{"formula": "Mg4Ga2N", "sg": "I41/amd", "xc": "DFT-r2SCAN", "volume [Å3/atom]": 16}
{"formula": "V5Mo4Al", "sg": "P4/mmm", "xc": "r2SCAN+rVV10", "bulk modulus B_0 [GPa]": 204}
{"formula": "Mn3Si", "sg": "I4/mmm", "xc": "DFT-r2SCAN", "bulk modulus B_0 [GPa]": 150}
{"formula": "ThMn2Co3", "sg": "P6/mmm", "xc": "DFT-r2SCAN", "bulk modulus B_0 [GPa]": 128}
{"formula": "Cu2HgGeSe2S2", "sg": "C2", "case": "hydrogen in an interstitial position (H_i)", "xc": "r2SCAN, against HSE06's band edges", "formation energy of H_i⁺ at the VBM [eV]": 0.93}
{"formula": "(0 0 1)-oriented TiGeSb surface", "sg": "P4/nmm", "xc": "DFT-r2SCAN", "energy of hydrogen adsorption with the regularized-restored SCAN (r²SCAN) functional [eV]": -0.09, "energy of adsorption of OH (r²SCAN meta-GGA) [eV]": 0.087, "atomic hydrogen adsorption energy minus OH adsorption energy from the r²SCAN meta-GGA [eV]": -0.18}
{"formula": "Sc6S5", "sg": "C2/m", "case": "(10-1) surface", "xc": "r2SCAN+rVV10", "work function φ [eV]": 2.9}
{"formula": "CaScIn6", "sg": "P4/mmm", "case": "neutral missing scandium atom (V_Sc), scandium-rich environment", "xc": "DFT-r2SCAN", "defect formation energy [eV]": 1.5}
{"formula": "ScHf5N3", "sg": "C2/m", "case": "neutral missing nitrogen atom (V_N)", "xc": "DFT-r2SCAN", "M_tot(with vacancy) − M_tot(pristine) [Bohr magnetons]": 0.00}
{"formula": "IrS4", "sg": "P2_1/c", "case": "neutral missing iridium atom (V_Ir)", "xc": "DFT-r2SCAN", "M_tot(with vacancy) − M_tot(pristine) [Bohr magnetons]": 0.00}
{"formula": "HgCdSe2", "sg": "P-4m2", "xc": "r2SCAN+rVV10", "volume [Å3/atom]": 29}
{"formula": "TiNbN2", "sg": "P4/mmm", "xc": "DFT-r2SCAN", "G-modulus [GPa]": 175, "Young's modulus (Y) [GPa]": 442}
{"formula": "AgAl5Te8", "sg": "P-42m", "xc": "r2SCAN+rVV10", "net magnetic moment μ [μB per atom]": 0.0}
{"formula": "HgAlSbTe", "sg": "R3m", "case": "neutral missing aluminum atom (V_Al)", "xc": "r2SCAN+rVV10", "M_tot(with vacancy) − M_tot(pristine) [Bohr magnetons]": 0.00}
{"formula": "MgZn2S3", "sg": "Cmc2_1", "xc": "DFT-r2SCAN", "formation enthalpy [eV atom⁻¹]": -1.2}
{"formula": "LaN", "sg": "I4mm", "xc": "DFT-r2SCAN", "mass density [g/cc]": 6.75, "E_compound − E_competing phases [meV per atom]": -201, "E_coh per atom [eV atom⁻¹]": 5.89, "measured": "LaN (Fm-3m): cohesive energy = 289 kcal/mol (six-coordinate structure); LaN (cubic, Fm-3m): density = 6.9 g/cm³ (theoretical)"}
{"formula": "MgFeCrO4", "sg": "P4_122", "xc": "r2SCANh", "formation enthalpy [eV atom⁻¹]": -2.5}
{"formula": "(1 1 0)-oriented Ag2HgSiTe3Se surface", "sg": "Cm", "xc": "r2SCAN+rVV10", "specific surface energy [J/m2]": 0.4}
{"formula": "(1 0 0)-oriented tetragonal LaVO4 surface", "xc": "DFT-r2SCAN", "anion-site hydrogen adsorption energy ΔE_ads [eV]": 0.30}
{"formula": "Sc2InS4", "sg": "C2/m", "xc": "DFT-r2SCAN", "bulk modulus B_0 [GPa]": 50}
{"formula": "CuInSnSe4", "sg": "I-4", "case": "hydrogen in an interstitial position (H_i)", "xc": "the study of a defect (r2SCAN, against HSE06's band edges)", "ΔE_f of the defect at midgap under optimal growth conditions for its formation [eV]": 1.26}
{"formula": "ZrTaN3", "sg": "Ibca", "xc": "DFT-r2SCAN", "G-modulus [GPa]": 125, "Young's modulus (Y) [GPa]": 321}
{"formula": "MoBe4Cd3Sn8P16", "sg": "I-4", "xc": "DFT-r2SCAN", "net magnetic moment μ [μB per atom]": 0.0}
{"formula": "CaHg2", "sg": "P6/mmm", "xc": "r2SCAN+rVV10", "mass density [g/cc]": 9.95, "E_compound − E_competing phases [meV per atom]": -36, "E_coh per atom [eV atom⁻¹]": 1.78, "Fermi-level density of states [per eV per atom]": 0.42}